First-principles data

- hydrogen interstitial in a-SnO2, mean value over the sites: HISS (remark: a learned potential made the glass; not checked against measurements; leaves out levels buried in the valence band, so may be too shallow; some of its traps are shallow in r2SCAN, and may ionise in a larger cell) filled Kohn-Sham defect level relative to the conduction band minimum (charge -1, as a hydroxyl beside two trapped electrons) -1.46 eV
- hydrogen interstitial defect in amorphous In-Ga-Mg oxide of metal composition In:Ga:Mg = 1:1:1, mean value over the sites: r2SCAN meta-GGA (remark: a learned potential made the glass; not checked against measurements; leaves out levels buried in the valence band, so may be too shallow; some of its traps are shallow in r2SCAN, and may ionise in a larger cell) filled Kohn-Sham defect level relative to the conduction band minimum (charge -1, as a hydroxyl beside two trapped electrons) -0.74 eV
- H interstitial in amorphous Sn-Zn-O (Sn:Zn = 2:1), mean value over the sites: HISS (remark: a learned potential made the glass; not checked against measurements; leaves out levels buried in the valence band, so may be too shallow; some of its traps are shallow in r2SCAN, and may ionise in a larger cell) filled Kohn-Sham defect level relative to the conduction band minimum (charge -1, as a hydroxyl beside two trapped electrons) -1.49 eV
- V_O defect in amorphous In-Hf-Zn oxide, In/Hf/Zn = 3/1/2, mean of 3 O sites, each with 2 In + 2 Zn nearest neighbours: HSE06 hybrid DFT (remark: a learned potential made the glass; probably too shallow; leaves out levels buried in the valence band; some of its traps are shallow in r2SCAN, and may ionise in a larger cell) filled Kohn-Sham defect level relative to the conduction band minimum (charge 0) -1.26 eV